Calculated properties

## Hf$_{6}$In$_{2}$N [P$\bar{3}$m1, No. 164], (0001) face, 10.2 Å film
PET-OMat-S (machine-learned potential) results
γ$_{surf}$: 1.5 J m⁻²

## Ta2VFe [P4/mmm], (110) surface, 6.5 Å film
PBEsol+SOC results
γ$_{surf}$: 2.9 J m⁻²

## Pt$_{2}$Ga$_{2}$Al [P$\bar{3}$m1, No. 164], (11$\bar{2}$0) face, 12.7 Å film
DFT (r2SCAN) results
γ$_{surf}$: 1.3 J m⁻²

## AgCu$_{5}$ [P4/mmm, No. 123], (110) face, 3.7 Å film
r2SCAN+SOC results
remark: doubtful: it includes the strain energy of another functional's geometry
γ$_{surf}$: 1.5 J m⁻²

## ZnSnPSb [Cc, No. 9], (010) face, 4.2 Å film
PET-OMat-S (machine-learned potential) results
γ$_{surf}$: 0.4 J m⁻²

## Hf$_{3}$N$_{2}$ [R$\bar{3}$c, No. 167], (10$\bar{1}$1) face, 4.6 Å film
SevenNet-l3i5 (machine-learned potential) results
γ$_{surf}$: 1.4 J m⁻²

## TiVMoCo [F$\bar{4}$3m, No. 216], (110) face, 4.2 Å film
DFT (PBEsol) results
γ$_{surf}$: 2.6 J m⁻²

## BaAlSnH [P3m1, No. 156], (11$\bar{2}$0) face, 6.9 Å film
DFT-LDA results
remark: doubtful: it includes the strain energy of another functional's geometry
γ$_{surf}$: 0.9 J m⁻²